SnGe3Si6 (space group Imm2, #44)
functional: HSE06
theoretical Eg: 0.65 eV

IrCaNaH6 (space group P4_2/mmc, #131)
functional: PBEsol
mean high-frequency relative permittivity: 4.072
n_avg (long-wavelength limit, mean over directions): 2.018
birefringence (ne − no): 0.001